* GeSi7 (space group P-4m2), neutral Ge vacancy, 64-atom cell: optB88-vdW maximum atom-resolved spin moment 0.000 μB